DFT results

Ga2Te3 (gallium sesquitelluride) [#44] (300 K) was studied in r²SCAN+rVV10, where its phononic part of the thermal conductivity for heat flow along the crystallographic a axis equals 6.5 W/(m K), its lattice contribution to the b-axis thermal conductivity equals 2.9 W/(m K) and its phonon thermal conductivity parallel to c equals 2.6 W/(m K). In experiments on Ga2Te3 (defect zinc blende, F-43m), the thermal conductivity is 0.469 W/(m K) (lattice part). In experiments on Ga2Te3 (sphalerite, F-43m), the thermal conductivity is 0.469 W/(m K) (300 K, lattice part). Within r2SCAN meta-GGA, AsInOSr [#186] (300 K) is found to have a phononic part of the thermal conductivity of 5.1 W/(m K), a κ_lat without phonon-isotope scattering of 5.1 W/(m K), a κph with boundary scattering for 100 nm grains of 3.4 W/(m K), a lattice component of thermal diffusivity of 3.1 mm²/s, a constant-volume volumetric heat capacity ρc_v of 1.64 MJ/(m³ K) and a heat-capacity-weighted anharmonic phonon linewidth as a percentage of frequency of 1.6.